Computed values

| crystal | space group | system | theory | MLIP adsorption energy of CO at the MLIP-relaxed geometry, without DFT relaxation [eV] |
|---|---|---|---|---|
| Ga2 N2 Ti3 | P-3m1 | (10-12)-oriented surface | learned potential, on a structure that it relaxed and DFT didn't | -0.94 |